Computed values

pre-reaction complex of the gas-phase ligand exchange Sc(C2H5)Br2 + Zn(C2H5)2 → Sc(C2H5)2Br + Zn(C2H5)Br, spin singlet
functional: ωB97X-D3(BJ)
r(Zn–Br) for the bond made in the reaction: 2.76 Å
Mayer bond order (MBO) of the Zn–Br bond created during the reaction: 0.22